Simulation summary

Within HSE06 hybrid DFT, Y2ZnSn(010) (space group P21/m) (d_slab = 8.4 Å) (remark: doubtful: it includes the strain energy of another functional's geometry) is found to have an E_surf of 1.13 J/m².